{"compound": "monoclinic ordered Mg0.2Hg0.8S0.2Te0.7Se0.1", "space_group": "Pm, No. 6", "method": "N12", "remark": "doubtful: it includes the strain energy of another functional's geometry", "energy relative to the composition-weighted average of MgHg4SSe4 and MgHg4STe4 in their R3m forms [meV atom⁻¹]": -10.24}